Calculated properties

GaAl3N2As2 (P3m1), neutral As vacancy (next to 4 Al), 32-atom cell, from the pure elements by mBEEF (remark: doubtful: it includes the strain energy of another functional's geometry) -> formation energy E_f 2.04 eV